Simulation summary

TiN(111) with a full monolayer of O at the next-layer N lattice sites and 1/3 ML H bonded to O, dicarbonyl(cyclopentadienyl)cobalt adsorbed, in-plane cell area 0.93 nm² | r²SCAN+rVV10 | closest O···H contact, O of the molecule to H of the surface: 2.25 Å | net charge of the adsorbed molecule by Bader charge analysis: 0.06 e
bare Pt(111), H2O adsorbed on a full inhibitor layer of ethanol (bound by EtOH → C2H5O* + ½ H2; 4.2 per nm²), 1.67 nm² cell | r²SCAN+rVV10 | closest O···H contact, O of the molecule to H of the surface: 1.69 Å | closest H···O contact, H of the molecule to O of the surface: 1.77 Å | net charge of the adsorbed molecule by Bader charge analysis: -0.04 e
amorphous SiO2 with 4.1 OH per nm², H2O adsorbed on a full inhibitor layer of butanoic acid (bound by nPrCOOH + OH* → C4H7O2* + H2O; 3.4 per nm²), 1.45 nm² cell | r²SCAN+rVV10 (remark: one patch of a glass that a learned potential made; the slab has a lower form) | closest O···H contact, O of the molecule to H of the surface: 1.67 Å | closest H···O contact, H of the molecule to O of the surface: 1.95 Å | net charge of the adsorbed molecule by Bader charge analysis: 0.02 e
disordered RuO2 layer on Ru(0001), with 3.8 OH per nm² (a model of ruthenium's native oxide), tricarbonyl(trimethylenemethane)ruthenium adsorbed on a full inhibitor layer of 3-hexyne (bound by hexyne → C6H10*; 0.6 per nm²), 1.57 nm² cell | r²SCAN+rVV10 (remark: one patch of a glass that a learned potential made) | closest O···H contact, O of the molecule to H of the surface: 2.08 Å | height of the precursor Ru atom above the topmost heavy atom of the undisturbed layer: -0.2 Å | net charge of the adsorbed molecule by Bader charge analysis: 0.02 e
amorphous HfO2 with 6.7 OH per 100 Å² of surface, (cyclopentadienyl)trimethoxohafnium adsorbed on a full inhibitor layer of (dimethylamino)trimethylsilane (bound by SiMe3(NMe2) + H* → SiC3H9* + C2H7N; 2.5 per nm²), in-plane cell area 1.19 nm² | r²SCAN+rVV10 (remark: one patch of a glass that a learned potential made) | closest O···H contact, O of the molecule to H of the surface: 2.15 Å | height of the precursor Hf atom above the topmost heavy atom of the undisturbed layer: -0.2 Å | net charge of the adsorbed molecule by Bader charge analysis: -0.01 e